When Ba8Al10O41B12 in P-1, no. 2 is calculated with r²SCAN, the conduction-band density-of-states effective mass is 0.55 mₑ, the 300 K effective density of conduction-band states N_C is 1e+19 cm^-3, the spacing of the two lowest CBs is 0.82 eV, the hole eff. mass is 21 mₑ, the hole density-of-states effective mass is 13 mₑ and the effective density of states for holes at T = 300 K is 1.2e+21 cm^-3. We ran r²SCAN on AlPdAg2F6 in P-1, no. 2 and found that its conduction-band density-of-states effective mass is 0.97 mₑ, its 300 K effective density of conduction-band states N_C is 2.4e+19 cm^-3, its energy distance to the next-lowest conduction band with the same spin orientation is 0.40 eV, its hole eff. mass is 7.0 mₑ, its hole density-of-states effective mass is 7.3 mₑ and its effective density of states for holes at T = 300 K is 5e+20 cm^-3.